{"formula": "non-crystalline InGaZnO₄", "case": "Ga atom (bonded to 4 O at 1.81 to 1.91 Å), quenched structure 4, no defects", "xc": "LAK on r2SCAN geometries", "remark": "such values missed their lab check; a learned potential made the glass", "⁷¹Ga quadrupolar coupling constant C_Q [MHz]": -12.5}
{"formula": "indium gallium oxide (amorphous, 1 In per 5 Ga)", "case": "Ga atom (bonded to 4 O; to 5 O without the defect; 2.20 Å from the defect) at an O vacancy (charge +2; the missing O was bonded to 1 In and 3 Ga; nearest metals In at 2.0 Å, Ga at 2.2 Å, Ga at 2.4 Å, Ga at 2.8 Å and Ga at 3.3 Å)", "xc": "HSE06 on r2SCAN geometries", "remark": "such values missed their lab check; a learned potential made the glass; includes a lasting rearrangement of the glass", "⁷¹Ga quadrupolar coupling constant C_Q [MHz]": 18.6}
{"formula": "amorphous indium gallium zinc oxide with an atomic ratio of In:Ga:Zn = 2:1:2", "case": "Ga atom (neighbours O at 1.89, 1.89 and 1.90 Å; H at 1.57 Å; nearest metal Zn at 2.97 Å; 1.57 Å from the defect) at an O vacancy holding two H (charge +2; as one H on metal and a hydroxyl; the missing O was bonded to 3 In and 1 Ga; nearest metals Ga at 1.8 Å, In at 2.3 Å, In at 2.5 Å, In at 2.5 Å and Ga at 3.6 Å)", "xc": "LAK on r2SCAN geometries", "remark": "such values missed their lab check; a learned potential made the glass", "⁷¹Ga quadrupolar coupling constant C_Q [MHz]": -15.8, "η (EFG)": 0.58}
{"formula": "amorphous In-Ga-Zn oxide (In:Ga:Zn = 4:2:3)", "case": "Ga atom (bonded to 4 O; to 5 O without the defect; 2.38 Å from the defect) at interstitial H (charge +1; as a hydroxyl; nearest metals Ga at 2.4 Å, Zn at 2.5 Å, In at 2.5 Å, Zn at 2.7 Å and In at 2.7 Å)", "xc": "LAK on r2SCAN geometries", "remark": "such values missed their lab check; a learned potential made the glass", "⁷¹Ga quadrupolar coupling constant C_Q [MHz]": -10.4}
{"formula": "amorphous In-Ga oxide (In:Ga = 3:1)", "case": "Ga atom (bonded to 4 O; 3.51 Å from the defect) at an O vacancy (charge +2; the missing O was bonded to 3 In; nearest metals In at 2.3 Å, In at 2.5 Å, In at 2.6 Å, In at 2.6 Å and Ga at 3.5 Å)", "xc": "LAK on r2SCAN geometries", "remark": "such values missed their lab check; a learned potential made the glass", "⁷¹Ga quadrupolar coupling constant C_Q [MHz]": -17.6}
{"formula": "amorphous indium gallium zinc oxide with an atomic ratio of In:Ga:Zn = 1:2:1", "case": "Ga atom (bonded to 4 O; 3.76 Å from the defect) at an O vacancy holding one H (charge -1; as H on metal; the missing O was bonded to 3 Ga; nearest metals In at 1.6 Å, Zn at 1.7 Å, In at 2.6 Å, Ga at 2.7 Å and Zn at 3.9 Å)", "xc": "r²SCAN", "remark": "such values missed their lab check; a learned potential made the glass; metals trap two of the electrons, and in HSE06 such forms are almost never as stable as charge +1; the sign means little, as η is near 1", "⁷¹Ga quadrupolar coupling constant C_Q [MHz]": 17.5, "η (EFG)": 0.97}
{"formula": "non-crystalline Ga₂O₃", "case": "Ga atom (with a share of the trapped electrons; neighbours O at 1.81, 1.93 and 1.95 Å; nearest metal Ga at 2.42 Å; 1.34 Å from the defect) at an O vacancy (charge 0; the missing O was bonded to 3 Ga; nearest metals Ga at 1.3 Å, Ga at 1.8 Å, Ga at 1.9 Å, Ga at 3.2 Å and Ga at 3.4 Å)", "xc": "r²SCAN", "remark": "such values missed their lab check; a learned potential made the glass; includes a lasting rearrangement of the glass", "⁷¹Ga quadrupolar coupling constant C_Q [MHz]": -26.6, "η (EFG)": 0.34}
{"formula": "amorphous indium gallium zinc oxide with an atomic ratio of In:Ga:Zn = 1:3:2", "case": "Ga atom (bonded to 4 O at 1.83 to 1.84 Å), quenched structure 2, no defects", "xc": "r2SCAN with semicore states", "remark": "such values missed their lab check; a learned potential made the glass", "⁷¹Ga quadrupolar coupling constant C_Q [MHz]": 13.8}
{"formula": "amorphous indium gallium zinc oxide with an atomic ratio of In:Ga:Zn = 1:1:4", "case": "Ga atom (bonded to 4 O; 2.50 Å from the defect) at interstitial H (charge -1; as a hydroxyl; nearest metals Ga at 2.5 Å, Zn at 2.6 Å, Zn at 2.6 Å, In at 2.6 Å and Zn at 2.7 Å)", "xc": "HSE06 on r2SCAN geometries", "remark": "such values missed their lab check; a learned potential made the glass; it may ionize in a larger cell; metals trap two of the electrons, and in HSE06 such forms are almost never as stable as charge +1", "⁷¹Ga quadrupolar coupling constant C_Q [MHz]": -6.2}
{"formula": "amorphous indium gallium zinc oxide with an atomic ratio of In:Ga:Zn = 1:3:6", "case": "Ga atom (bonded to 4 O; 2.26 Å from the defect) at interstitial H (charge -1; as a hydroxyl; nearest metals Ga at 2.3 Å, Zn at 2.4 Å, Zn at 2.5 Å, Zn at 2.6 Å and Zn at 2.6 Å)", "xc": "HSE06 on r2SCAN geometries", "remark": "such values missed their lab check; a learned potential made the glass; metals trap two of the electrons, and in HSE06 such forms are almost never as stable as charge +1; includes a lasting rearrangement of the glass", "⁷¹Ga quadrupolar coupling constant C_Q [MHz]": -21.5}
{"formula": "amorphous indium gallium zinc oxide with an atomic ratio of In:Ga:Zn = 3:2:1", "case": "Ga atom (bonded to 4 O; 3.26 Å from the defect) at an O vacancy holding two H (charge 0; as two H on metals; the missing O was bonded to 2 In and 1 Zn; nearest metals In at 2.0 Å, Zn at 2.3 Å, In at 2.4 Å, Ga at 2.8 Å and Ga at 3.4 Å)", "xc": "r²SCAN", "remark": "such values missed their lab check; a learned potential made the glass", "⁷¹Ga quadrupolar coupling constant C_Q [MHz]": -13.7, "η (EFG)": 0.11}
{"formula": "gallium zinc oxide (amorphous, 2 Ga per 1 Zn)", "case": "Ga atom (bonded to 5 O; 2.71 Å from the defect) at interstitial H (charge +1; as a hydroxyl; nearest metals Ga at 2.4 Å, Zn at 2.5 Å, Ga at 2.7 Å, Ga at 2.8 Å and Zn at 2.8 Å)", "xc": "LAK on r2SCAN geometries", "remark": "such values missed their lab check; a learned potential made the glass", "⁷¹Ga quadrupolar coupling constant C_Q [MHz]": -16.0}
{"formula": "amorphous indium gallium zinc oxide with an atomic ratio of In:Ga:Zn = 1:1:2", "case": "Ga atom (neighbours O at 1.81, 1.84 and 1.85 Å; H at 1.66 Å; nearest metal Zn at 2.98 Å; 1.66 Å from the defect) at an O vacancy holding one H (charge +1; as H on metal; the missing O was bonded to 1 Ga and 2 Zn; nearest metals Ga at 1.8 Å, Zn at 2.0 Å, Zn at 2.5 Å, Zn at 3.5 Å and Zn at 3.7 Å)", "xc": "HSE06 on r2SCAN geometries", "remark": "such values missed their lab check; a learned potential made the glass", "⁷¹Ga quadrupolar coupling constant C_Q [MHz]": -12.8, "η (EFG)": 0.62}
{"formula": "indium gallium oxide (amorphous, 1 In per 2 Ga)", "case": "Ga atom (bonded to 5 O; 3.99 Å from the defect) at an O vacancy holding one H (charge -1; as H on metal; the missing O was bonded to 4 In; nearest metals In at 2.0 Å, In at 2.1 Å, In at 2.2 Å, In at 2.8 Å and Ga at 3.3 Å)", "xc": "HSE06 on r2SCAN geometries", "remark": "such values missed their lab check; a learned potential made the glass; metals trap two of the electrons, and in HSE06 such forms are almost never as stable as charge +1", "⁷¹Ga quadrupolar coupling constant C_Q [MHz]": -15.2}
{"formula": "amorphous indium gallium zinc oxide with an atomic ratio of In:Ga:Zn = 2:3:1", "case": "Ga atom (bonded to 4 O at 1.84 to 1.85 Å), quenched structure 2, no defects", "xc": "LAK on r2SCAN geometries", "remark": "such values missed their lab check; a learned potential made the glass", "⁷¹Ga quadrupolar coupling constant C_Q [MHz]": 10.9}
{"formula": "gallium zinc oxide (amorphous, 1 Ga per 5 Zn)", "case": "Ga atom (bonded to 4 O; 2.39 Å from the defect) at interstitial H (charge -1; as a hydroxyl; nearest metals Ga at 2.4 Å, Zn at 2.5 Å, Zn at 2.5 Å, Zn at 2.6 Å and Zn at 3.0 Å)", "xc": "LAK on r2SCAN geometries", "remark": "such values missed their lab check; a learned potential made the glass; it may ionize in a larger cell; metals trap two of the electrons, and in HSE06 such forms are almost never as stable as charge +1; includes a lasting rearrangement of the glass", "⁷¹Ga quadrupolar coupling constant C_Q [MHz]": -19.4}
{"formula": "amorphous Ga-Zn oxide (Ga:Zn = 1:2)", "case": "Ga atom (bonded to 4 O; 3.35 Å from the defect) at interstitial H (charge +1; as a hydroxyl; nearest metals Zn at 2.5 Å, Zn at 2.5 Å, Zn at 2.7 Å, Zn at 2.9 Å and Zn at 3.2 Å)", "xc": "LAK on r2SCAN geometries", "remark": "such values missed their lab check; a learned potential made the glass; includes a lasting rearrangement of the glass", "⁷¹Ga quadrupolar coupling constant C_Q [MHz]": -5.3}
{"formula": "amorphous In-Ga-Zn oxide (In:Ga:Zn = 2:1:1)", "case": "Ga atom (bonded to 5 O; 3.89 Å from the defect) at an O vacancy (charge +2; the missing O was bonded to 4 In; nearest metals In at 2.1 Å, In at 2.2 Å, In at 2.6 Å, In at 2.9 Å and In at 3.5 Å)", "xc": "LAK on r2SCAN geometries", "remark": "such values missed their lab check; a learned potential made the glass", "⁷¹Ga quadrupolar coupling constant C_Q [MHz]": 2.9}